Computed values

Crystal & Space group & System & Method & Result & experiment \\
\hline
monoclinic NaOH & P21/m & +0.8% uniaxial strain along [001] & PBE & unit-cell parameter a 3.435 Å; unit-cell parameter b 3.420 Å; length of lattice vector c 6.014 Å; mass density 1.962 g/cm^3; nearest-neighbor distance averaged over all atoms 1.427 Å; shortest center-to-vertex distance in the O coordination polyhedron 0.973 Å & unstrained NaOH (Cmcm): density 2.03 g/cm³ \\
Cu3TaTi2 & P3m1, No. 156 & - & PBEsol & unit-cell parameter a 2.741 Å; length of lattice vector c 13.31 Å; mass density 8.959 g/cm^3; nearest-neighbor distance averaged over all atoms 2.654 Å; shortest center-to-vertex distance in the Ti coordination polyhedron 2.675 Å; longest Ti bond length in the first coordination shell 2.974 Å & - \\